Calculated properties

## h-boron nitride [P6$_{3}$/mmc], $\mathrm{C_{N}}$ defect, at the measured lattice, charge 0, spin 1/2, about D3h symmetry
r2SCAN on HSE06 geometries results
net spin magnetization summed over all B sites: 0.13 electrons
net spin magnetization summed over all C sites: 0.60 electrons
net spin magnetization summed over all N sites: 0.28 electrons